At the SevenNet-0 (machine-learned potential) level, Co8RuIr [P3m1] shows a ΔHf of 0.1 eV/atom.
At the PBEsol level, Mn2YB6 [Immm] shows a ΔHf of -0.6 eV/atom.